DFT results

Formula & Case & Functional & Remark & Log10 of the uptake rate on W(110) over that on Si3N4 (150 °C) & Log10 of the uptake rate on W(110) over that on Si3N4 (250 °C) & Log10 of the uptake rate on W(110) over that on Si3N4 (350 °C) \\
\hline
bare W(110) versus amorphous Si3N4 with 4.3 NH2 and 4.3 NH per nm² & initial uptake of (tert-butylimido)tris(dimethylamido)tantalum after the inhibitor (dimethylamino)trimethylsilane (100 Pa; a full layer wherever it stays), precursor at 10 Pa & transition-state theory on r²SCAN+rVV10 (no better than guessing on published processes) & this method missed its lab check on sticking probabilities; first steps on ideal surfaces, not a film's selectivity; one patch of a glass that a learned potential made; the slab has a lower form; this approach missed its lab check on selectivity; uptake on W(110) is rough & -15.6 & -13.1 & -11.4 \\